Computed values

Q: What does DFT-PBEsol give for the band of the scissor of NH2 bonded to two Si (one mode per cell) at the reacting site before the step N-MoF5* + N2H4 → N-MoF4(NHNH2)* + HF (earlier: MoF6 binds at N-H and loses F as HF; one surface proton had also moved) on β-Si<sub>3</sub>N<sub>4</sub>(0001) covered with NH<sub>2</sub> (6.0 nm⁻²) and NH (6.0 nm⁻²) (1.5 nm² cell) (remark: not checked against measurements)?
A: The I<sub>IR</sub> per cell (E ⊥ surface) is 11 km/mol.